Computed values

| Formula | Space group | System | Functional | Result |
|---|---|---|---|---|
| alpha-tin monoxide | P4/nmm | 2D sheet, 1L | r2SCAN+D3(BJ) | average nearest-neighbor distance 2.222 Å; distance between the outermost atomic planes 2.360 Å; length of lattice vector a 3.767 Å |
| Cd8S7Se | Cmmm | neutral vacant sulfur site (VS) (site 2 of 3), 32-atom simulation cell, with respect to the elemental phases | PBEsol | E_f 2.05 eV |
| MnP-type PdGe | Pnma | (010) surface, 5.3 Å film | PBEsol | vacuum work function 4.57 eV |
| Bi2FeO6Sc | R3 | manganese atom occupying an iron lattice site (MnFe), 1-in-4 replacement | PBE | length of lattice vector a 5.688 Å; lattice parameter c 14.41 Å; avg. dopant–NN distance (6 neighbors) 2.071 Å; lattice volume change on a per-atom basis -0.047 % |